{"compound": "Cd3Hg2S3Te2", "space_group": "I-4m2", "method": "r2SCAN", "incompressibility [GPa]": 51}
{"compound": "InGa3P3As", "space_group": "R3m", "method": "GFN1-xTB (tight binding)", "mean atomic volume [A^3/atom]": 23.4}
{"compound": "tetragonal CuTe2Tl", "space_group": "P-4m2, No. 115", "experiment": "CuTe2Tl (phase not stated): formation enthalpy -72.6 kJ/mol (298 K, EMF)", "method": "MACE-MPA-0 (machine-learned potential)", "E_form [eV per atom]": -0.16}
{"compound": "rhombohedral ordered Cd0.8Zn0.2S", "space_group": "R3m, No. 160", "system": "+2.4% biaxial strain in the (0001) plane, other dimensions held", "method": "PBEsol", "average electron effective mass [mₑ]": 0.11}
{"compound": "rhombohedral CdCrO2", "space_group": "R-3m, No. 166", "method": "PET-OMat-S (machine-learned potential)", "lowest zone-center optical phonon frequency (negative if imaginary) [cm-1]": 41.74}
{"compound": "hexagonal HgSe", "space_group": "P63/mmc, No. 194", "experiment": "HgSe (sphalerite, F-43m): formation enthalpy -58.6 kJ/mol", "method": "vdW-DF3-opt1", "E_form [eV per atom]": -0.04}
{"compound": "La3Ni4Ga2", "space_group": "C2/m", "system": "+1.6% biaxial strain in the (100) plane, other dimensions held", "method": "r2SCAN", "remark": "doubtful: the average over energy may be far from the value at the Fermi level itself, and can even change the other way", "density of states N(E) averaged over approximately EF ± 0.2 eV [states/eV per atom]": 0.762}
{"compound": "V5W3Pd4", "space_group": "Imm2", "method": "PET-OMat-S (machine-learned potential)", "mean atomic volume [A^3/atom]": 14.8}